WBiLiO6 (Imma), lattice fixed to that of LiSbWO6; DFT-PBEsol; electron effective mass 0.86 m_0
Ge3Si5 (P3m1); DFT-PBEsol; unit cell dimension a 3.883 Å; unit-cell edge length c 12.83 Å; density ρ 3.551 g/cm³; average nearest-neighbor distance 2.380 Å
Al6N3P2As (P3m1); DFT (LDA); formation enthalpy -0.82 eV/atom
LaYAl2O6 (R32); DFT-r2SCAN; volume per atom 10.5 A^3/atom
ZnMg5O6 (C2/m), uniaxial strain ∥ [100]: -3.6%, transverse dimensions constant; DFT (LDA); calculated direct band gap 4.463 eV
K4PbTe3 (I4/mcm); DFT-r2SCAN; volume per atom 36.8 A^3/atom
Co2Ru4WMo (P-6m2), (0001) in-plane biaxial strain of +2%, no out-of-plane cell relaxation; revPBE; calculated VBM–CBM gap 0.00 eV
Ga4CoTh (Cmcm), uniaxially strained by -3% along [001]; r²SCAN+SOC; strain-induced change in total energy 6.103 meV per atom; axial stress under uniaxial loading (tensile positive) -3.882 GPa